Computed values

| formula | symmetry | case | functional | result |
|---|---|---|---|---|
| AgSnF5 | C2/c | (110) surface | DFT (r2SCAN) | surface energy 0.30 J/m2 |
| PbMg3Ti4O12 | Im-3 | - | DFT (r2SCAN) | shear modulus 120 GPa; Young's modulus 302 GPa |
| CdCON2H4Cl2 | P-1 | - | r2SCAN+rVV10 | shear modulus 8 GPa; Young's modulus 22 GPa |
| ThCr2Si2-type Ir₂Si₂Sm | - | (103) facet | DFT (r2SCAN) | surface energy 1.82 J/m2 |